According to PBEsol, rock-salt LaTe has a DOS near E_F (about ±0.2 eV) of 0.678 states/eV per atom and a mean Fermi speed of 6.554 10⁵ m/s.